DFT results

- Rb1 Te14 Y5 (space group C2/c): r²SCAN+rVV10 D$_{calc}$ 5.91 g/cm3, E$_{compound}$ − E$_{competing}$ phases 21 meV/atom, cohesive energy of the solid 4.06 eV per atom, DOS at the Fermi level 0.16 per eV per atom
- LiCa3YO5 (space group C2): r2SCAN D$_{calc}$ 3.72 g/cm3, E$_{compound}$ − E$_{competing}$ phases 41 meV/atom, cohesive energy of the solid 5.77 eV per atom